First-principles data

## tetragonal SrSn3Te4 [P4/mmm, #123], 119Sn Mössbauer parameters
r²SCAN+rVV10 results
mean IS (vs. CaSnO3 or SnO2): 3.58 mm/s

## CsKSn2Sb2 [P3m1], 119Sn Mössbauer spectrum
r²SCAN+rVV10 results
mean IS (vs. CaSnO3 or SnO2): 2.43 mm/s

## NiSn3F9 [Cc], 119Sn Mössbauer spectrum
DFT-r2SCAN results
mean IS (vs. CaSnO3 or SnO2): 3.09 mm/s

## tetragonal HfRu4Sn3 [I4/mmm, #139], 119Sn Mössbauer parameters
DFT-r2SCAN results
mean IS (vs. CaSnO3 or SnO2): 1.28 mm/s

## monoclinic Sr2Ir2GaSn3 [Cm, #8], 119Sn Mössbauer parameters
DFT-r2SCAN results
mean IS (vs. CaSnO3 or SnO2): 1.83 mm/s

## tetragonal InGaSn5 [P4/mmm, #123], 119Sn Mössbauer parameters
DFT-r2SCAN results
mean IS (vs. CaSnO3 or SnO2): 2.87 mm/s

## orthorhombic Nd3Au6Sn5 [Pmmn, #59], 119Sn Mössbauer parameters
DFT-r2SCAN results
mean IS (vs. CaSnO3 or SnO2): 1.88 mm/s

## tetragonal Ca2Pt4Sn3Bi [P-4m2, #115], 119Sn Mössbauer parameters
DFT-r2SCAN results
mean IS (vs. CaSnO3 or SnO2): 1.71 mm/s

## monoclinic Ca2MgIr2Sn3 [Cm, #8], 119Sn Mössbauer parameters
DFT-r2SCAN results
mean IS (vs. CaSnO3 or SnO2): 1.74 mm/s

## Ca2InSn3 [Cmmm], 119Sn Mössbauer spectrum
DFT-r2SCAN results
mean IS (vs. CaSnO3 or SnO2): 2.37 mm/s

## monoclinic Ca2Ir2AlSn3 [Cm, #8], 119Sn Mössbauer parameters
DFT-r2SCAN results
mean IS (vs. CaSnO3 or SnO2): 1.74 mm/s

## Sc3CoSn3 [C2/m], 119Sn Mössbauer spectrum
DFT-r2SCAN results
mean IS (vs. CaSnO3 or SnO2): 1.81 mm/s